Calculated properties

Compound, Space group, Case, Functional, Remark, Result, observed
Zr3VIn2C2, P3m1, -, MACE-MPA-0 (machine-learned potential), -, average volume per atom 17.2 Å^3/atom, -
lithium oxide, -, "(311)-oriented film, around 14 angstroms thick, outermost lithium swapped out for silver", HSE06 hybrid DFT, -, valence band maximum below the vacuum level 5.07 eV, -
MgCdSSe, Pmn2_1, "(100) surface plane, film 8.3 angstroms in thickness", BLYP, doubtful: it includes the strain energy of another functional's geometry, surface energy σ 0.27 J m-2, -
Ca3Pd2Au, P4/mmm, "(110) surface plane, film 9.9 angstroms in thickness", SCAN+rVV10, doubtful, mean density of states in a window of roughly ±0.2 eV centred on E_F 0.309 states/eV per atom, -
SrMg2Pt, R3m, -, r2SCAN meta-GGA, -, formation enthalpy -0.54 eV/atom, -
B8 magnesium telluride, -, -, HISS, -, calculated largest spacing between adjacent energy levels near the Fermi level 1.780 eV; calculated occupied-unoccupied gap 1.780 eV, "MgTe (zincblende, F-43m): band gap = 3.4 eV (direct, low temperature)"
Y4Ru3Rh, P4/mmm, "Ag atom occupying a Ru lattice site (site 2 of 3), on 1 of 12 sublattice sites", SCAN+rVV10, doubtful: it includes the strain energy of another functional's geometry, ΔE_sub -0.61 eV, -
L21 MnRu2Sb, -, "Co atom occupying a Mn lattice site, on 1 of 8 sublattice sites", MACE-MPA-0 (machine-learned potential), -, ΔE_sub 0.97 eV, -
Hf3Pd4Bi2Sb2, Fmm2, "Ta substituting for Hf (site 2 of 2), 1 in 9", r2SCAN meta-GGA, -, a 8.992 Å; cell parameter along the b axis 8.993 Å; cell length c 12.66 Å; mean dopant–neighbour distance over the 4 closest atoms 2.636 Å; change in average atomic volume -0.345 %, -
AuRhO2, P6_3/mmc, "(10-10) surface plane, film 8.0 angstroms in thickness", r2SCAN meta-GGA, -, surface energy σ 1.23 J m-2, -
Cu2HfS3, P2_1/m, "(100) surface plane, film 6.0 angstroms in thickness", rev-vdW-DF2, -, valence band maximum below the vacuum level 5.09 eV, -
Fe5Co, P2/m, -, HSE06 hybrid DFT, -, mean density of states in a window of roughly ±0.4 eV centred on E_F 0.364 states/eV per atom; spin polarization P close to the Fermi level -42.21 %; largest atomic spin magnetic moment 3.256 μ_B, -
Ta2WSi2, P4/mbm, -, MACE-MPA-0 (machine-learned potential), without LO-TO splitting, top zone-centre optical mode 468 cm-1, -
Zr3Sc5Fe2Co6, C2, -, DFT (PBEsol), doubtful: it relaxed to a cell whose proportions differ from the given one's by over 8%, net magnetic moment μ 0.11 Bohr magnetons per atom, -
HgAlSCl, P3m1, -, r2SCAN+D3(BJ)-ATM, doubtful: it relaxed to a cell whose proportions differ from the given one's by over 8%, formation enthalpy -1.10 eV/atom, -
InGaB2As4, P1, "(010) surface plane, film 5.5 angstroms in thickness", HSE06 hybrid DFT, -, surface energy σ 0.66 J m-2, -
Ga5NP4, I-4, -, r2SCAN meta-GGA, -, hole effective mass (harmonic mean over directions) 0.284 m_0, -
GdMnO3, Pnma, -, DFT (PBEsol), not the ground state, largest atomic spin magnetic moment 6.866 μ_B, -
cotunnite hafnium oxide, Pnma, "Au atom occupying a Hf lattice site, on 1 of 8 sublattice sites", r2SCAN meta-GGA, -, total magnetization of the cell 1 μ_B; largest atomic spin magnetic moment 0.307 μ_B, -
AlSiO3, -, "(10-10)-oriented film, approximately 8 Å thick, indexed in the ordered unit cell, with Te on the outermost O sites", HSE06 hybrid DFT, -, electron affinity χ 2.63 eV, -
Cs2PdSeTe, Imm2, "neutral interstitial Cs, pure-element reservoirs, 35-atom supercell", optB88-vdW, doubtful: it includes the strain energy of another functional's geometry, formation energy 1.16 eV, -
Au4GeBi2, P2_1/m, -, DFT (PBEsol), -, smallest interatomic separation 2.535 Å, -
MgTi2Pd4Zn, R-3m, "neutral missing Zn atom, 32-atom supercell", r2SCAN+SOC, -, mean density of states in a window of roughly ±0.4 eV centred on E_F 0.801 states/eV per atom, -
InGa3P2As2, Cm, "(010) surface plane, film 6.0 angstroms in thickness", r2SCAN meta-GGA, -, calculated minimum direct band gap 0.913 eV, -
Hf6CuGa2, P-62m, "Ge substituting for Ga, 1 in 6", DFT (PBEsol), doubtful, ΔE_sub -0.63 eV, -
LaYAgCu, P4mm, "Fe substituting for Cu, 1 in 8", PET-OMat-S (machine-learned potential), -, ΔE_sub 0.69 eV, -
Sc2TeSe, R-3m, -, GAM, doubtful: it includes the strain energy of another functional's geometry, formation enthalpy -0.78 eV/atom, -
ZrTiPd, P4/mmm, -, EAM (force field), doubtful: it relaxed to a cell whose proportions differ from the given one's by over 8%, average volume per atom 18.9 Å^3/atom, -
Cs2CdGeO4, I-4, -, DFT-LDA, doubtful: it includes the strain energy of another functional's geometry, formation enthalpy -1.84 eV/atom, -
Cs4Cl3Br, Pm-3m, "neutral missing Cl atom, 32-atom supercell", r2SCAN meta-GGA, -, total magnetization of the cell 1 μ_B; largest atomic spin magnetic moment 0.022 μ_B, -
MoVS3Se, Pmm2, "neutral missing S atom (site 2 of 3), 24-atom supercell", r2SCAN+D3(BJ), -, mean density of states in a window of roughly ±0.4 eV centred on E_F 0.424 states/eV per atom, -
InNbO3, -, "neutral Nb vacancy in a sheet, 30-atom cell", HSE06 hybrid DFT, doubtful, electron affinity χ 4.24 eV, -